| Formula | Case | Method | Mean sum of IAO partial charges on the outer water molecules [e] |
|---|---|---|---|
| aqueous C₂H₄NO₂⁻ ion | singlet; ligand, in any protonation state: glycinate | ωB97M-V/SMD//B3LYP-D4 with 12 explicit outer waters | -0.44 |
| [Cd(OH)(H₂O)₅]⁺ cation in water | six-coordinate octahedral, total spin 0 | ωB97M-V/SMD//B3LYP-D4 with 12 explicit outer waters | 0.22 |
| aqueous [Co(OH)2(H2O)4] | octahedral, quartet | ωB97M-V/SMD//B3LYP-D4 with 12 explicit outer waters | -0.15 |
| In(OH)(H₂O)₅²⁺ (aq) | six-coordinate octahedral, total spin 0 | ωB97M-V/SMD//B3LYP-D4 with 12 explicit outer waters | 0.59 |
| aqueous C8H4O4²⁻ | singlet; ligand, in any protonation state: phthalate | ωB97M-V/SMD//B3LYP-D4 with 12 explicit outer waters | -0.59 |
| aqueous HSO4⁻ | singlet, protonated at sulfuryl O; ligand, in any protonation state: sulfate | ωB97M-V/SMD//B3LYP-D4 with 12 explicit outer waters | -0.11 |
| C₆H₁₅NO₃ in water | singlet, protonated at alcohol O ×3; ligand, in any protonation state: triethanolamine | ωB97M-V/SMD//B3LYP-D4 with 12 explicit outer waters | -0.22 |
| aqueous C6H4O7⁴⁻ | singlet; ligand, in any protonation state: citrate | ωB97M-V/SMD//B3LYP-D4 with 12 explicit outer waters | -1.14 |
| C₁₀H₁₆N₂O₈ in water | singlet, protonated at amine N ×2 and carboxyl O ×2; ligand, in any protonation state: ethylenediaminetetraacetate | ωB97M-V/SMD//B3LYP-D4 with 12 explicit outer waters | -0.18 |
| CO₃²⁻ dissolved in water | singlet; ligand, in any protonation state: carbonate | ωB97M-V/SMD//B3LYP-D4 with 12 explicit outer waters | -0.66 |